DFT results

Calculations on the reaction [C6H13S]* + MoCl5 → Cl* + [C6H13S]MoCl4 at a full inhibitor layer of hexanethiol (bound by HexSH → C6H13S* + ½ H2; 5.6 per nm²) on bare (100) face of TiN (A = 1.78 nm², P = 10 Pa) with transition-state theory on rev-vdW-DF2//r²SCAN+rVV10 (remark: not checked against measurements; a higher saddle may lie on the way; from a constrained structure, not a true saddle; with estimated vibrations) yield a log10 of the reactive sticking coefficient at 400 °C of -22.7.

Calculations on the 180° domain wall on (11-20) in wurtzite ZnS (the armchair inversion boundary, at +4% biaxial strain across the polar axis) with r²SCAN+rVV10 (remark: not checked against measurements; small changes of the gap are unreliable) yield a calculated band gap (of a single domain, on the supercell's k-mesh) of 2.47 eV, a calculated band gap (with the walls, on the supercell's k-mesh) of 2.45 eV, a VBM energy measured from the VBM of a single domain of 0.03 eV and a conduction band edge energy referenced to the single-domain conduction band edge of 0.01 eV.

Calculations on a C atom (bonded to O and 2 C) of intact adsorbed hexafluoroacetylacetone (enol) on O-covered Ir(111) (0.25 ML, fcc sites, 2×2) (surface coverage 0.98 nm⁻²) with r²SCAN+rVV10 (remark: a bond of the surface opens) yield a bond length d(C-O) of 1.24 angstrom, a shortest C–C bond length of 1.47 angstrom, a maximum C–C bond length of 1.55 angstrom and a Δz above the uppermost heavy atom of the adsorbate-free surface of 1.4 angstrom.

With PBE0-D3(BJ)//ωB97X-D3(BJ), we obtain for the gas-phase dissociation Ti(CH2SiMe3)Cl3 → Ti(CH2SiMe3)Cl2 + Cl (remark: not checked against measurements) a dissociation energy at 0 K of 4.18 eV.

With LAK on r²SCAN geometries, we obtain for an In atom (bonded to 5 O; 3.97 Å from the defect) at an O vacancy (charge +2; the missing O was bonded to 2 In, 1 Ga and 1 Zn; nearest metals Zn at 1.9 Å, In at 2.3 Å, In at 2.5 Å, Ga at 2.5 Å and Ga at 3.6 Å) in a-InGaZnO (In:Ga:Zn = 10:1:1) (remark: such values missed their lab check, which had only other elements; a learned potential made the glass) an indium-115 quadrupolar coupling C_Q of 266 MHz.

With r²SCAN, we obtain for an O atom (bonded to 2 In, 1 Ga and 1 Zn; 3.64 Å from the defect) at interstitial H (charge -1; as a hydroxyl; nearest metals In at 2.5 Å, In at 2.7 Å, Zn at 2.8 Å, In at 2.8 Å and In at 3.1 Å) in low-density a-InGaZnO$_{4}$ (ρ = 5.24 g/cm³) (remark: not checked against measurements; a learned potential made the glass; metals trap two of the electrons, and in HSE06 such forms are almost never as stable as charge +1; includes a lasting rearrangement of the glass; without the cell's charged background, about 0.2 eV higher per unit of positive charge; with the core hole its sign may differ) an O 1s binding energy shift in the initial-state approximation, relative to the O mean in the pristine film of -0.05 eV and an initial-state ΔBE(O 1s) vs. the same atom without the defect of -0.51 eV.

Calculations on a 5-layer stack of WSe2 in AbA CaC AbA BaB AbA stacking (stacking listed bottom to top, anions in uppercase) with rev-vdW-DF2 (remark: not checked against measurements) yield an absolute VBM position (referenced to the vacuum above) of -5.102 eV and a conduction band minimum relative to the top vacuum level of -4.058 eV.

Calculations on pyridine adsorbed on Si(100)-(2×1), with one F on each dimer atom (non-dissociative adsorption, θ = 0.85 nm⁻²) with r²SCAN+rVV10 (remark: at best metastable, as a reacted form is lower in r2SCAN+rVV10) yield an E$_{def}$(surface) of 1.69 eV, an adsorbate preparation energy of 0.05 eV, an E$_{int}$ between the deformed adsorbate and surface of -2.40 eV and a ΔE$_{c}$,nl on adsorption (nonlocal dispersion term) of -0.37 eV.

With RPBE, we obtain for the Σ57 (445)[1-10] symmetric tilt grain boundary in CsCl-type RhAl (remark: not checked against measurements; a lower structure may exist) a σ$_{GB}$ (grain boundary energy) of 1.463 J/m2.

With r²SCAN with HSE06 band edges, we obtain for the Mo interstitial in ferroelectric LiTaO$_{3}$ (remark: a lower state may be missing; less sure for a partly filled d or f shell; the host's gap is unsure; the guest may have taken a host atom's site) a charge-state transition level (3+/2+) referenced to the VBM of 4.11 eV, a charge-state transition level (3+/2+) under the CBM of 1.33 eV, a charge-state transition level (2+/0) referenced to the VBM of 4.44 eV and a charge-state transition level (2+/0) under the CBM of 1.00 eV.

Calculations on the gas-phase dissociative ionization e⁻ + TiCp(OH) → Ti(OH) + Cp⁺ + 2 e⁻ with CCSD(T)//ωB97X-D3(BJ) (remark: not checked against measurements; a ground state's spin is unsure) yield a thermodynamic threshold (T = 0 K) of 13.24 eV.

Calculations on gaseous Ir(hfac)(CO)⁺ (doublet, cation of: carbonyl(hexafluoroacetylacetonato)iridium) with ωB97X-D3(BJ) yield a net Hirshfeld charge on the Ir atom of 0.63 e, a Hirshfeld charge on the hexafluoroacetylacetonato ligand of 0.15 e, a Hirshfeld charge on the CO ligand of 0.22 e, an Ir Hirshfeld spin population of 0.99, a Hirshfeld spin population on the hexafluoroacetylacetonato ligand of 0.01 and an unpaired spin population on the carbon monoxide ligand from Hirshfeld analysis of 0.00.

Calculations on an O atom (of a hydroxyl; neighbours Ga at 1.94 Å (which has 5 O), In at 2.09 Å (5 O); H at 0.987 Å; 0.99 Å from the defect) at interstitial H (charge +1; as a hydroxyl; nearest metals Ga at 2.4 Å, Ga at 2.6 Å, In at 2.6 Å, Ga at 2.8 Å and Ga at 2.9 Å) in a-InGaZnO (In:Ga:Zn = 1:4:1) with r²SCAN (remark: not checked against measurements; a learned potential made the glass; includes a lasting rearrangement of the glass; without the cell's charged background, about 0.2 eV higher per unit of positive charge; with the core hole its sign may differ) yield an O 1s binding energy shift in the initial-state approximation, relative to the O mean in the pristine film of 0.29 eV and an initial-state ΔBE(O 1s) vs. the same atom without the defect of 0.37 eV.

With harmonic transition-state theory on rev-vdW-DF2, we obtain for *TiBr$_{4}$ + *H → *TiBr$_{3}$ + *HBr over Si-terminated TiSi(210) (cell axes b < c < a) (remark: this method missed its lab check on barriers; the barrier may be too low, as DFT didn't follow the whole path) a log10 k$_{fwd}$ (s⁻¹ per site, unit coverages) at 200 °C of -5.8, a log10 k$_{fwd}$ (s⁻¹ per site, unit coverages) at 300 °C of -2.5, a log10 k$_{fwd}$ (s⁻¹ per site, unit coverages) at 400 °C of -0.1 and a log10 of the reverse rate constant in s⁻¹ at 300 °C, per site at unit coverages of 5.4.

With r²SCAN+rVV10, we obtain for the reaction Si (adatom) + Ge (top layer) → Si (top layer) + Ge (adatom) (an adatom's exchange into the top layer) on clean Ge(001)-2×1 (2.56 nm² cell) (remark: not checked against measurements) an E$_{a}$ of 0.72 eV and a reverse activation energy of 0.83 eV.

With HSE, we obtain for strontium cadmium germanide (SrCd$_{2}$Ge$_{2}$) [I4/mmm, No. 139] (cell and coordinates from the r²SCAN meta-GGA) a ballistic conductance per unit area across the (001) plane of 0.407 ×10¹⁵ S/m², a ballistic conductance per unit area across the (100) plane of 0.297 ×10¹⁵ S/m², a ballistic conductance per unit area across the (110) plane of 0.307 ×10¹⁵ S/m², a ballistic conductance per unit area across the (101) plane of 0.317 ×10¹⁵ S/m² and a ballistic conductance per unit area across the (111) plane of 0.317 ×10¹⁵ S/m².

With optB86b-vdW, we obtain for a parallel-stacked PtS$_{2}$ (top)/GaS (bottom) bilayer in the AbbA BcA configuration (stacking order: bottom → top, anions: uppercase, in-plane lattices: strained to match) (remark: not checked against measurements) an absolute VBM position (referenced to the vacuum above) of -6.207 eV and a conduction band minimum relative to the top vacuum level of -4.750 eV.

Calculations on a Si dangling bond (backed by three Si, a centre of the Pb family) near the interface of Si$_{2}$N$_{2}$O layer on Si(001) (0.8 Å into the Si from interface 1, total charge 0, reaction: Si-H → bare Si + H in a nearby bond) with r²SCAN + transition-state theory with a kT/h prefactor (remark: one path at one site in one model; more than one step, with one saddle converged; the same calculation in HSE06 missed its lab check) yield a log10 of the zero-point-energy-corrected forward reaction frequency in Hz (s⁻¹) at 125 °C of -19.3, a log10 of the zero-point-energy-corrected forward reaction frequency in Hz (s⁻¹) at 400 °C of -5.9, a log10 k$_{r}$ (s⁻¹, ZPE-corrected, T = 125 °C) of 2.7 and a log10 k$_{r}$ (s⁻¹, ZPE-corrected, T = 400 °C) of 7.1.

Calculations on the etch step (*N)SiF3 + HF(g) → *NH + SiF4(g) (HF breaking the last Si-N back bond; once the site has reacted with 2 HF) on amorphous Si$_{3}$N$_{4}$ with surface concentrations [F] = 4.3 nm⁻² and [NH] = 4.3 nm⁻² (Si site with initial Si-F bond lengths of 1.57, 1.58 and 1.58 Å and Si-N of 1.67 Å, cleavage of the 1.67 Å bond, 1.16 nm² surface cell) with r²SCAN+rVV10 (remark: not checked against measurements; one patch of a glass that a learned potential made; one site of one small amorphous model; the surface is metastable, as it has a lower form) yield an adsorption energy ΔE$_{ads}$ of the unreacted species (more negative = more strongly bound) of -0.35 eV.

Calculations on the transition state in the aqueous cleavage of the Si-O bond of Si(CH3)2(OH)-OSi(OH)3 (a cluster model of a low-k organosilicate) by HF with H3O⁺ (3 further explicit waters, etchant at 1 mol/L, its parts already together, direct path with no adduct; at this point: Si-F forms, Si-O breaks and 3 H transfers) with B3LYP-D4/C-PCM yield a Si–O distance to the leaving group of 1.904 angstrom, a magnitude of the imaginary frequency ν‡ of 415 cm⁻¹, a Si-F distance (forming bond) of 1.862 angstrom and an attack angle relative to the bond to the leaving group of 172 degrees.

Calculations on an unsupported (100) nanosheet comprising 8 cationic layers of t-ZrO$_{2}$ (P42/nmc) (Miller indices referred to a 3.6 × 3.6 × 5.2 Å cell, 1 NH$_{3}$ adsorbed per 37 Å² surface cell on each side) with one-shot HSE06 on r²SCAN+rVV10 orbitals and geometries (remark: not checked against measurements; it may have no barrier to the lower form; sensitive to the arrangement of H; only metastable; the k-mesh can miss a band edge) yield an ionisation energy I measured to the upper of the slab's two vacuum levels of 6.75 eV, an ionization potential (IP) at the face with the lower vacuum level of 5.80 eV, an electron affinity (E$_{vac}$ − E$_{C}$), higher-E$_{vac}$ face of 2.20 eV, an electron affinity of the surface with the lower vacuum level of 1.26 eV and a calculated band gap (counting any surface states) of 4.55 eV.

Calculations on the 7 In atoms in amorphous In-Ga-Zn oxide (In:Ga:Zn = 1:3:6) (defect-free, quenched sample 3) with r²SCAN (remark: such values missed their lab check, which had only other elements; a learned potential made the glass) yield a mean absolute ¹¹⁵In quadrupolar coupling constant C_Q over all sites of 239 MHz and a magnitude of the ¹¹⁵In quadrupole coupling constant C_Q averaged over the 5 atoms with 5 O nearest neighbors of 239 MHz.

With r²SCAN, we obtain for a Ga atom (bonded to 5 O; 3.68 Å from the defect) at an O vacancy (charge 0; the missing O was bonded to 2 In and 2 Zn; nearest metals In at 1.7 Å, In at 2.2 Å, Zn at 2.2 Å, Zn at 2.6 Å and In at 3.4 Å) in a-InGaZnO (In:Ga:Zn = 4:2:3) (remark: not checked against measurements; a learned potential made the glass; with the core hole its sign may differ) a Ga 1s binding energy shift in the initial-state approximation, relative to the Ga mean in the pristine film of 0.11 eV and an initial-state ΔBE(Ga 1s) vs. the same atom without the defect of 0.10 eV.

Calculations on the elementary step CHCHCC* → CHCHC* + C* on the Mo/N termination of β-Mo$_{2}$N(001) with r²SCAN+rVV10//rev-vdW-DF2 (remark: not checked against measurements) yield a surface reaction energy ΔE, each adsorbate in its own cell of -0.17 eV.

With RPBE//rev-vdW-DF2, we obtain for the CH$_{3}$/W(110) adsorption system (remark: the same calculation in rev-vdW-DF2 missed its lab check) an adsorption energy, with more negative values meaning stronger binding of -2.09 eV and an E$_{f}$ (vs. CH$_{4}$(g), H$_{2}$(g)) of 0.28 eV.

Calculations on Pt diffusion via vacancies in hafnium nitride (HfN) [Fm$\bar{3}$m, No. 225] (Hf sublattice, paired with V_Hf, rich limits at the elemental references or the onset of spontaneous vacancy formation, other compounds not considered) with RPBE on r²SCAN geometries (remark: the same calculation in r2SCAN missed its lab check; diffusion in real samples may be far faster) yield an activation energy of diffusion with equilibrium vacancies, Hf-rich of 3.44 eV and an activation energy of diffusion with equilibrium vacancies, N-rich of 2.67 eV.

With scalar-relativistic r²SCAN, we obtain for an isolated neutral Be–Br atom pair (Φ = V/V$_{C}$, with V$_{C}$ the bare-nucleus Coulomb repulsion, lowest electronic state found) (remark: not checked against measurements) a Coulomb screening factor for atoms 0.35 Å apart of 0.149, a Coulomb screening factor for atoms 0.4 Å apart of 0.124, a Coulomb screening factor for atoms 0.45 Å apart of 0.102, a Coulomb screening factor for atoms 0.5 Å apart of 0.0834, a Coulomb screening factor for atoms 0.6 Å apart of 0.0574 and a Coulomb screening factor for atoms 0.7 Å apart of 0.0412.

Calculations on interstitial H in amorphous In-Ga-Zn-O with an In:Ga:Zn atomic ratio of 5:1:6 (mean over samples) with DD-PBE0 + transition-state theory with r²SCAN prefactors (remark: a learned potential made the glass; the activation energy is too high, to judge by measurements) yield a log₁₀(D / cm² s⁻¹) in charge state +1 at 100 °C of -15.9, a log₁₀(D / cm² s⁻¹) in charge state +1 at 200 °C of -12.9, a log₁₀(D / cm² s⁻¹) in charge state +1 at 300 °C of -10.9 and a log₁₀(D / cm² s⁻¹) in charge state +1 at 400 °C of -9.5.

With scalar-relativistic r²SCAN, we obtain for an isolated neutral I–Ba atom pair (Φ = V/V$_{C}$, with V$_{C}$ the bare-nucleus Coulomb repulsion, lowest electronic state found) (remark: not checked against measurements) a Coulomb screening factor for atoms 0.8 Å apart of 0.0151, a Coulomb screening factor for atoms 0.9 Å apart of 0.0110, a Coulomb screening factor for atoms 1 Å apart of 0.00810, a Coulomb screening factor for atoms 1.1 Å apart of 0.00610, a Coulomb screening factor for atoms 1.2 Å apart of 0.00468 and a Coulomb screening factor for atoms 1.3 Å apart of 0.00362.

With ωB97M-V//ωB97X-D3(BJ), we obtain for gaseous GeCl3(py) (name: trichloro(pyridine)germanium) (remark: not checked against measurements) an adiabatic ionization energy of 5.80 eV.

With ωB97M-V//ωB97X-D3(BJ), we obtain for e + IrCl₃Br → Cl + IrCl₂Br+ + 2e (dissociative ionization, gas phase) (remark: not checked against measurements; a ground state's spin is unsure) a thermodynamic threshold (T = 0 K) of 11.65 eV.

Calculations on the Mg–O bond in gas-phase MgO with B2GP-PLYP-D3(BJ)//ωB97X-D3(BJ) (remark: not checked against measurements) yield a dissociation energy at 0 K of 2.23 eV.